NaRh<sub>6</sub>As<sub>4</sub> (P-6m2) was studied in DFT-r2SCAN, where its hyperbolic window width ΔE equals 0.00 eV, its CIELAB chroma equals 2, its L* equals 76, its redness (a*) equals 1, its CIE b* equals -2 and its minimum plasma frequency over polarization directions equals 2.60 eV.